a symmetry test for piezoelectricity run on TlCr(SO4)2 in #12 finished: largest squared coupling factor of the longitudinal thickness mode = 0.0 %, maximum longitudinal piezoelectric strain coefficient = 0.0 pC/N, absolute c-axis piezoelectric strain coefficient d_33 = 0.0 pC/N, e_33,max = 0.00 C/m², max. clamped-film piezoelectric constant e31,f = 0.00 C/m², maximum piezoelectric voltage constant g_33 = 0.0 mV m/N
r²SCAN, with HSE06's ε∞ run on YZr5O12 in #1 finished: largest squared coupling factor of the longitudinal thickness mode = 1.2 %, maximum piezoelectric voltage constant g_33 = 33.2 mV m/N, largest ratio of the squared effective piezoelectric coefficient e31,f to the absolute permittivity = 12.3 GPa, highest piezoelectric coupling k² for thickness-shear vibration = 7.1 %
r²SCAN run on wurtz-stannite Cu2ZnSiS4 finished: largest squared coupling factor of the longitudinal thickness mode = 0.3 %, maximum longitudinal piezoelectric strain coefficient = 1.8 pC/N, e_33,max = 0.21 C/m², max. clamped-film piezoelectric constant e31,f = 0.19 C/m², maximum piezoelectric voltage constant g_33 = 21.8 mV m/N, largest ratio of the squared effective piezoelectric coefficient e31,f to the absolute permittivity = 0.4 GPa
r²SCAN, with HSE06's ε∞ run on BaCrF5 in #19 finished: largest squared coupling factor of the longitudinal thickness mode = 0.1 %, maximum piezoelectric voltage constant g_33 = 16.6 mV m/N, largest ratio of the squared effective piezoelectric coefficient e31,f to the absolute permittivity = 0.1 GPa, highest piezoelectric coupling k² for thickness-shear vibration = 0.4 %
r²SCAN+rVV10 run on B4 MgSe finished: largest squared coupling factor of the longitudinal thickness mode = 4.6 %, maximum longitudinal piezoelectric strain coefficient = 11.1 pC/N, e_33,max = 0.48 C/m², max. clamped-film piezoelectric constant e31,f = 0.43 C/m², maximum piezoelectric voltage constant g_33 = 160.0 mV m/N, largest ratio of the squared effective piezoelectric coefficient e31,f to the absolute permittivity = 2.9 GPa
r²SCAN run on Ba4Lu6O13 in #45 finished: largest squared coupling factor of the longitudinal thickness mode = 0.6 %, maximum longitudinal piezoelectric strain coefficient = 2.2 pC/N, e_33,max = 0.40 C/m², max. clamped-film piezoelectric constant e31,f = 0.48 C/m², maximum piezoelectric voltage constant g_33 = 15.8 mV m/N, largest ratio of the squared effective piezoelectric coefficient e31,f to the absolute permittivity = 1.4 GPa
r²SCAN+U, with HSE06's ε∞ run on NiCoV4O12 in #5 finished: largest squared coupling factor of the longitudinal thickness mode = 0.1 %, maximum piezoelectric voltage constant g_33 = 10.4 mV m/N, largest ratio of the squared effective piezoelectric coefficient e31,f to the absolute permittivity = 0.1 GPa, highest piezoelectric coupling k² for thickness-shear vibration = 0.1 %
r²SCAN run on half-Heusler NbCoGe finished: largest squared coupling factor of the longitudinal thickness mode = 0.4 %, maximum longitudinal piezoelectric strain coefficient = 2.9 pC/N, e_33,max = 0.62 C/m², max. clamped-film piezoelectric constant e31,f = 0.61 C/m², maximum piezoelectric voltage constant g_33 = 10.2 mV m/N, largest ratio of the squared effective piezoelectric coefficient e31,f to the absolute permittivity = 1.3 GPa
a symmetry test for piezoelectricity run on NiV2Te2O10 in #2 finished: largest squared coupling factor of the longitudinal thickness mode = 0.0 %, maximum longitudinal piezoelectric strain coefficient = 0.0 pC/N, absolute c-axis piezoelectric strain coefficient d_33 = 0.0 pC/N, e_33,max = 0.00 C/m², max. clamped-film piezoelectric constant e31,f = 0.00 C/m², maximum piezoelectric voltage constant g_33 = 0.0 mV m/N
r²SCAN run on Ba3La4O9 in #146 finished: largest squared coupling factor of the longitudinal thickness mode = 1.9 %, maximum longitudinal piezoelectric strain coefficient = 8.0 pC/N, e_33,max = 0.97 C/m², max. clamped-film piezoelectric constant e31,f = 0.42 C/m², maximum piezoelectric voltage constant g_33 = 25.0 mV m/N, largest ratio of the squared effective piezoelectric coefficient e31,f to the absolute permittivity = 0.6 GPa
r²SCAN run on ZnMo2O7 in #4 finished: largest squared coupling factor of the longitudinal thickness mode = 3.9 %, maximum longitudinal piezoelectric strain coefficient = 9.2 pC/N, e_33,max = 0.26 C/m², max. clamped-film piezoelectric constant e31,f = 0.35 C/m², maximum piezoelectric voltage constant g_33 = 138.5 mV m/N, largest ratio of the squared effective piezoelectric coefficient e31,f to the absolute permittivity = 1.9 GPa
r²SCAN run on Li11ZrSb5 in #8 finished: largest squared coupling factor of the longitudinal thickness mode = 0.7 %, maximum longitudinal piezoelectric strain coefficient = 5.9 pC/N, e_33,max = 0.24 C/m², max. clamped-film piezoelectric constant e31,f = 0.23 C/m², maximum piezoelectric voltage constant g_33 = 38.5 mV m/N, largest ratio of the squared effective piezoelectric coefficient e31,f to the absolute permittivity = 0.3 GPa
r²SCAN+U, with HSE06's ε∞ run on Na2CoGeO4 in #7 finished: largest squared coupling factor of the longitudinal thickness mode = 12.8 %, maximum piezoelectric voltage constant g_33 = 224.0 mV m/N, largest ratio of the squared effective piezoelectric coefficient e31,f to the absolute permittivity = 18.1 GPa, highest piezoelectric coupling k² for thickness-shear vibration = 23.3 %
r²SCAN+rVV10 run on zinc-blende CdTe finished: largest squared coupling factor of the longitudinal thickness mode = 0.2 %, maximum longitudinal piezoelectric strain coefficient = 2.6 pC/N, e_33,max = 0.10 C/m², max. clamped-film piezoelectric constant e31,f = 0.09 C/m², maximum piezoelectric voltage constant g_33 = 28.0 mV m/N, largest ratio of the squared effective piezoelectric coefficient e31,f to the absolute permittivity = 0.1 GPa
r²SCAN run on CdBeS2 in #122 finished: largest squared coupling factor of the longitudinal thickness mode = 0.4 %, maximum longitudinal piezoelectric strain coefficient = 2.1 pC/N, e_33,max = 0.20 C/m², max. clamped-film piezoelectric constant e31,f = 0.18 C/m², maximum piezoelectric voltage constant g_33 = 26.9 mV m/N, largest ratio of the squared effective piezoelectric coefficient e31,f to the absolute permittivity = 0.4 GPa
r²SCAN run on Zn(N3)2 in #5 finished: largest squared coupling factor of the longitudinal thickness mode = 5.04 %, maximum longitudinal piezoelectric strain coefficient = 20.2 pC/N, e_33,max = 0.26 C/m², max. clamped-film piezoelectric constant e31,f = 0.37 C/m², maximum piezoelectric voltage constant g_33 = 425.7 mV m/N, largest ratio of the squared effective piezoelectric coefficient e31,f to the absolute permittivity = 3.4 GPa
r²SCAN run on Al4GeS7 in #31 finished: largest squared coupling factor of the longitudinal thickness mode = 6.3 %, e_33,max = 0.47 C/m², hydrostatic piezoelectric strain constant = 7.8 pC/N, lowest eigenvalue of the piezoelectric strain tensor d_3jk (field along polar axis 3) = -2.7 pC/N
r²SCAN run on zinc-blende GaAs in #216 finished: largest squared coupling factor of the longitudinal thickness mode = 0.4 %, maximum longitudinal piezoelectric strain coefficient = 2.3 pC/N, e_33,max = 0.28 C/m², max. clamped-film piezoelectric constant e31,f = 0.24 C/m², maximum piezoelectric voltage constant g_33 = 19.0 mV m/N, largest ratio of the squared effective piezoelectric coefficient e31,f to the absolute permittivity = 0.5 GPa
r²SCAN+rVV10 run on ordered Mg0.5Zn0.5S in #115 finished: largest squared coupling factor of the longitudinal thickness mode = 1.2 %, maximum longitudinal piezoelectric strain coefficient = 4.1 pC/N, e_33,max = 0.30 C/m², max. clamped-film piezoelectric constant e31,f = 0.29 C/m², maximum piezoelectric voltage constant g_33 = 61.8 mV m/N, largest ratio of the squared effective piezoelectric coefficient e31,f to the absolute permittivity = 1.3 GPa
r²SCAN run on La10Bi8O27 in #1 finished: largest squared coupling factor of the longitudinal thickness mode = 1.4 %, maximum longitudinal piezoelectric strain coefficient = 4.5 pC/N, e_33,max = 0.44 C/m², max. clamped-film piezoelectric constant e31,f = 0.15 C/m², maximum piezoelectric voltage constant g_33 = 31.9 mV m/N, largest ratio of the squared effective piezoelectric coefficient e31,f to the absolute permittivity = 0.2 GPa
r²SCAN+rVV10 run on wurtzite MgTe in P63mc finished: largest squared coupling factor of the longitudinal thickness mode = 1.7 %, maximum longitudinal piezoelectric strain coefficient = 7.4 pC/N, e_33,max = 0.27 C/m², max. clamped-film piezoelectric constant e31,f = 0.24 C/m², maximum piezoelectric voltage constant g_33 = 106.3 mV m/N, largest ratio of the squared effective piezoelectric coefficient e31,f to the absolute permittivity = 0.9 GPa
r²SCAN, with PBEsol+U's ε∞ run on Mg3MnTe4 in #115 finished: largest squared coupling factor of the longitudinal thickness mode = 0.3 %, maximum piezoelectric voltage constant g_33 = 43.4 mV m/N, largest ratio of the squared effective piezoelectric coefficient e31,f to the absolute permittivity = 0.2 GPa, highest piezoelectric coupling k² for thickness-shear vibration = 0.8 %
r²SCAN run on Zn2InPN4 in #31 finished: largest squared coupling factor of the longitudinal thickness mode = 2.4 %, maximum longitudinal piezoelectric strain coefficient = 3.9 pC/N, e_33,max = 0.93 C/m², max. clamped-film piezoelectric constant e31,f = 0.89 C/m², maximum piezoelectric voltage constant g_33 = 36.6 mV m/N, largest ratio of the squared effective piezoelectric coefficient e31,f to the absolute permittivity = 7.8 GPa
r²SCAN run on BaSrLuBiO6 in Pc finished: largest squared coupling factor of the longitudinal thickness mode = 0.4 %, maximum longitudinal piezoelectric strain coefficient = 2.8 pC/N, e_33,max = 0.41 C/m², max. clamped-film piezoelectric constant e31,f = 0.37 C/m², maximum piezoelectric voltage constant g_33 = 16.4 mV m/N, largest ratio of the squared effective piezoelectric coefficient e31,f to the absolute permittivity = 0.8 GPa